We ran HSE06 on BaPb2 (Pnma) (remark: doubtful: the gap is so narrow that the bands may be crossed or inverted) and found that its computed lowest direct bandgap is 0.374 eV.
When orthorhombic Cd₃Zn₂STe₄ (Imm2, no. 44) is calculated with PBEsol0, the computed lowest direct bandgap is 2.068 eV.
When HgZn2SeTe2 (Imm2) (+1% uniaxial strain along [010]) is calculated with PBEsol, the computed lowest direct bandgap is 0.169 eV.
When trigonal BaTa₂O₆ (P3̄1m, no. 162) (+0.8% biaxial strain in the (0001) plane) is calculated with DD-r2SCANH, the computed lowest direct bandgap is 6.948 eV. Experiment gives unstrained BaTa2O6 (tetragonal, P4/mbm) a band gap of 3.8 eV.
When Li2CaGeSe2S2 (Fmm2) is calculated with HSE06, the computed lowest direct bandgap is 2.655 eV.
We ran HSE06 on rhombohedral Si₃Ge₃N₈ (R3̄m, no. 166) (on the lattice of Zr3Si3N8) and found that its computed lowest direct bandgap is 2.239 eV.
We ran rSCAN on Au3TaS3Te (R3m) and found that its computed lowest direct bandgap is 1.553 eV.
When beta-C₂H₂O₄ (at 1 GPa) is calculated with DD-PBE0, the computed lowest direct bandgap is 7.467 eV.
We ran PBEsol on tetragonal Ca₂In₂O₅ (I4̄2m, no. 121) and found that its computed lowest direct bandgap is 1.566 eV.
When orthorhombic In₄GaBP₆ (C222, no. 21) is calculated with PBEsol0+SOC, the computed lowest direct bandgap is 1.889 eV.
We ran r2SCAN0 on trigonal Ge₅Si (P3m1, no. 156) (+0.8% uniaxial strain along [0001]) (remark: doubtful: the run may have ended in a false, metastable or unconverged electronic or spin state) and found that its computed lowest direct bandgap is 1.943 eV.
We ran evGW0@r2SCAN on Al5PAsSb3 (Imm2) and found that its computed lowest direct bandgap is 1.746 eV.
When rhombohedral Ba₂SSe (R3m, no. 160) is calculated with HSE06, the computed lowest direct bandgap is 3.279 eV.
We ran HSE06 on GaAl2P3 (P3m1) (at 1 GPa) and found that its computed lowest direct bandgap is 3.107 eV.
We ran HSE06 on monoclinic WSnS₂Te₂ (C2, no. 5) and found that its computed lowest direct bandgap is 1.868 eV and its directional harmonic mean hole mass ⟨1/mh*⟩⁻¹ is 0.479 m_0.
We ran HSE06 on trigonal Zn₂STe (P3m1, no. 156) (+3% uniaxial strain along [0001], other dimensions held) and found that its computed lowest direct bandgap is 1.073 eV.
When tetragonal K₂SCl₄ (I4/mmm, no. 139) is calculated with LDA (VWN), the computed lowest direct bandgap is 2.213 eV.
When cubic MgInBi (F4̄3m, no. 216) is calculated with r²SCAN (remark: doubtful: the gap is so narrow that the bands may be crossed or inverted), the computed lowest direct bandgap is 0.031 eV.
When trigonal Cd₃Be₃Se₅Te (P3m1, no. 156) is calculated with evGW0@r2SCAN, the computed lowest direct bandgap is 2.281 eV.
We ran PBEsol on cubic AlVO₄ (F4̄3m, no. 216) (at 1.5 GPa) and found that its computed lowest direct bandgap is 3.642 eV.
When tetragonal MgHgS₂ (P4̄m2, no. 115) (at 1 GPa) is calculated with PBEsol, the computed lowest direct bandgap is 1.118 eV.
We ran MS2 on Ge3TiO8 (P2/m) and found that its computed lowest direct bandgap is 1.742 eV.
When orthorhombic Hg₃BeSeTe₃ (Pmm2, no. 25) is calculated with r²SCAN, the computed lowest direct bandgap is 0.154 eV.
When YInO3 (Pnma) (at 4.5 GPa) is calculated with HISS+SOC, the computed lowest direct bandgap is 5.545 eV.